Calculated properties

Y4ScSe4 (space group I4/m), La substituting for Y, 1 in 16 by HSE => density of states within about 0.4 eV of the Fermi level 0.541 states/eV per atom
TaVSi (space group P-62m) by GGA-PBEsol => density of states within about 0.4 eV of the Fermi level 0.936 states/eV per atom, spin polarisation near the Fermi level -2.45 %, shear modulus (Hill average) 101.4 GPa, Young's modulus (Hill average) 262.5 GPa, elastic constant C11 347.4 GPa, elastic constant C12 142.7 GPa
MoN (space group P3m1), substitutional Si on the Mo site, site fraction 1/18 by GGA-PBEsol => density of states within about 0.4 eV of the Fermi level 0.510 states/eV per atom
SrMgCu10 (space group Pmmm) by GGA-PBEsol => density of states within about 0.4 eV of the Fermi level 0.351 states/eV per atom